Simulation summary

Compound & Symmetry & System & Theory & Remark & Result \\
\hline
Al7 As10 Ge1 In4 Sb2 & P3m1, trigonal & middle pair & PBEsol & doubtful: the reference from which the result counts may be unsound & energy of the pair relative to the two isolated defects -0.058 eV \\
Nb1 Ti1 V4 & F-43m, cubic & W-for-Nb substitution, 1 in 4 & PBEsol & - & average DOS within approximately ±0.4 eV of the Fermi level 1.496 states/eV per atom \\
Ru2 V1 Zn1 & P4/mmm, tetragonal & neutral Zn vacancy defect, 32-atom cell, from the pure elements & PBEsol & - & formation energy 2.75 eV \\
La2NiCuGe2 & P-6m2 & (11-20) surface, 4.2 Å film & HSE06 & - & work function φ 3.80 eV \\
Ag1 Mo7 & C2/m, monoclinic & Li-for-Ag substitution, 1 in 4 & HSE06 & - & average DOS within approximately ±0.4 eV of the Fermi level 0.504 states/eV per atom \\
Cs1 Cu1 Na2 O2 & Fmmm, orthorhombic & - & MS1 & - & strong optical absorption onset E_onset at 10 μm⁻¹ 3.271 eV; spectral reflectance at 589 nm 12.21 %; optical constant n at 589 nm 2.074; optical extinction coefficient at a wavelength of 589 nm 0.000; optical constant n at 193 nm 1.432; optical extinction coefficient at a wavelength of 193 nm 1.185 \\
Ca1 In2 Pd4 & - & (100) film, about 8 Å thick (on the ordered crystal's own axes), with Ga for the outermost In & PBEsol & doubtful & average DOS within approximately ±0.2 eV of the Fermi level 0.501 states/eV per atom \\
MgHgI2 & - & (11-20) film, about 8 Å thick (on the ordered crystal's own axes), with Cl for the outermost I & HISS & - & CBM depth below vacuum 2.87 eV \\
N3 W1 Y1 & P2_1/m, monoclinic & Hf-for-Y substitution, 1 in 8 & HSE06 & - & theoretical energy separation between the highest filled and lowest empty states 0.000 eV \\
Mo1 Se8 Ta2 W1 & P-6m2, hexagonal & neutral Mo antisite on the Se site (site 2 of 4), 36-atom cell & HSE06 & - & average DOS within approximately ±0.4 eV of the Fermi level 0.367 states/eV per atom \\
Au2 Ca1 Ga2 Sr1(11-20) slab & P-3m1, trigonal & 4.6 Å film & rev-vdW-DF2 & doubtful & average DOS within approximately ±0.2 eV of the Fermi level 0.675 states/eV per atom \\
Ag1 Ga1 Te3 Zn1 & Cm, monoclinic & - & HSE06 & - & volume per atom 30.3 Å³ per atom \\
Al4 Ca1 O10 Sr3 & P1, triclinic & - & TPSSh & - & theoretical band gap E_g 4.34 eV \\
Mo3 Rh2 Ti6 W1 & I4mm, tetragonal & - & SG4 & - & volume per atom 15.1 Å³ per atom \\
HfWO4 & I41md & (110) surface, 9.6 Å film & r2SCAN+rVV10 & - & IP 4.38 eV \\
Fe1 Ir4 Rh3 & C2/m, monoclinic & - & r2SCAN & - & theoretical band gap E_g 0.00 eV \\
Al2 Au2 Ba1 Mg1(11-20) slab & P-3m1, trigonal & 6.7 Å film & HSE06 & - & average DOS within approximately ±0.2 eV of the Fermi level 0.561 states/eV per atom \\
C1 N4 V1 Zr4 & P1, triclinic & neutral Zr vacancy defect (site 1 of 4), 30-atom cell & LDA & - & average DOS within approximately ±0.4 eV of the Fermi level 0.342 states/eV per atom \\
arsenic dioxide (AsO2) & Pnma, orthorhombic & sheet, 2 layers & PBEsol+D3(BJ) & - & theoretical band gap E_g 3.54 eV \\
Al2GeO5 & Cmcm & - & PBEsol & without LO-TO splitting & top zone-centre optical mode 892 1/cm \\
rock-salt tantalum carbide & - & Ru-for-Ta substitution, 1 in 16 & HSE06 & - & average DOS within approximately ±0.4 eV of the Fermi level 0.259 states/eV per atom \\
Bi1 Ga4 In1 & - & (11-20) film, about 7 Å thick & LDA & - & work function φ 4.26 eV \\
NbAu2 & I4/mmm & - & r2SCAN & - & lattice parameter a 2.929 Å; c 12.22 Å \\
As2 Ga3 In1 P2 & P-4m2, tetragonal & neutral Ga antisite on the In site, 32-atom cell, from the pure elements & r2SCAN+SOC & - & formation energy -0.27 eV \\
Au4 Ga2 In1(10-11) slab & R-3m, rhombohedral & 10.9 Å film & PBEsol & - & surface energy per unit area 0.63 J m⁻² \\
triclinic copper tungstate(110) slab & - & 10.3 Å film & r2SCAN & not the ground state & surface energy per unit area 0.86 J m⁻² \\
Ga1 Ge20 Si12 Sn15 & P1, triclinic & - & r2SCAN & - & lattice parameter a 10.75 Å; b 10.75 Å; c 11.00 Å \\
silicon carbide (SiC) & P3m1, trigonal & Cu-for-Si substitution (site 5 of 5), 1 in 35 & LDA & - & net magnetic moment of the simulation cell (spin only) 2.999 μ_B; largest local spin magnetic moment μ_spin 0.614 μ_B \\
C14 ZrV2(10-10) slab & - & 13.4 Å film & r2SCAN & - & average nearest-neighbor distance ⟨d_NN⟩ 2.646 Å; film thickness measured between the outermost atomic centers 12.03 Å; minimum interatomic distance 2.407 Å \\
Al1 Ga1 Hf1(100) slab & P4/nmm, tetragonal & 5.8 Å film & r2SCAN+SOC & - & work function φ 4.14 eV \\
CaRh2Al2 & P4/nmm & - & SCAN & - & average DOS within approximately ±0.4 eV of the Fermi level 0.358 states/eV per atom \\
Bi2 Cs2 O5 & P1, triclinic & - & PBEsol & - & ⟨ε_∞⟩ 4.696; n_∞ (orientational average) 2.167 \\